Crystal, Symmetry, System, Method, Result
Ti3TaNb2Ru6, P-3m1, "(10-10) surface, 7.6 Å film", r2SCAN, mean nearest-neighbour (NN) spacing 2.539 Å; vertical distance between the film's topmost and bottommost nuclei 6.213 Å; closest atom–atom distance 2.436 Å
rhombohedral AgCu(11-20) surface, "R-3m, rhombohedral", thickness t = 4.1 Å, r2SCAN, mean nearest-neighbour (NN) spacing 2.577 Å; vertical distance between the film's topmost and bottommost nuclei 2.829 Å; closest atom–atom distance 2.367 Å
ZrVSb, I4/mmm, "(100) surface, 8.0 Å film", r2SCAN, mean nearest-neighbour (NN) spacing 2.735 Å; vertical distance between the film's topmost and bottommost nuclei 6.653 Å; closest atom–atom distance 2.552 Å
orthorhombic Y2Pt(001) surface, "Pnma, orthorhombic", thickness t = 8.7 Å, r2SCAN, mean nearest-neighbour (NN) spacing 2.756 Å; vertical distance between the film's topmost and bottommost nuclei 7.320 Å; closest atom–atom distance 2.661 Å
trigonal FeCo8Ni3(10-10) surface, "P-31m, trigonal", thickness t = 7.4 Å, r2SCAN, mean nearest-neighbour (NN) spacing 2.374 Å; vertical distance between the film's topmost and bottommost nuclei 6.024 Å; closest atom–atom distance 2.347 Å
ScSbSe, -, "(110) film, about 11 Å thick (on the ordered crystal's own axes), with Al for the outermost Sc", PBEsol, mean nearest-neighbour (NN) spacing 2.662 Å; z_max − z_min of the atomic positions 8.347 Å; nearest-neighbor distance between a substituted site and the rest of the film 2.481 Å
tetragonal YScAs(001) surface, "P4/nmm, tetragonal", thickness t = 15.5 Å, r2SCAN, mean nearest-neighbour (NN) spacing 2.932 Å; vertical distance between the film's topmost and bottommost nuclei 13.17 Å; closest atom–atom distance 2.900 Å
CaMg2Ir, Cmcm, "(100) surface, 10.6 Å film", r2SCAN, mean nearest-neighbour (NN) spacing 2.713 Å; vertical distance between the film's topmost and bottommost nuclei 8.433 Å; closest atom–atom distance 2.596 Å
La5Cu4Zn, P4/mmm, "(110) surface, 5.1 Å film", r2SCAN, mean nearest-neighbour (NN) spacing 2.845 Å; vertical distance between the film's topmost and bottommost nuclei 2.975 Å; closest atom–atom distance 2.809 Å
tetragonal BaCoSi(100) surface, "P4/nmm, tetragonal", thickness t = 7.8 Å, r2SCAN, mean nearest-neighbour (NN) spacing 2.518 Å; vertical distance between the film's topmost and bottommost nuclei 6.527 Å; closest atom–atom distance 2.186 Å
PbCd3Se2Te2, Amm2, "(010) surface, 5.0 Å film", HSE06, mean nearest-neighbour (NN) spacing 2.765 Å; vertical distance between the film's topmost and bottommost nuclei 4.410 Å; closest atom–atom distance 2.614 Å
monoclinic SnFBr, "P2_1/m, monoclinic", "sheet, 3L", r²SCAN+rVV10, mean nearest-neighbour (NN) spacing 2.375 Å; z_max − z_min of the atomic positions 15.18 Å; average interlayer distance d 5.878 Å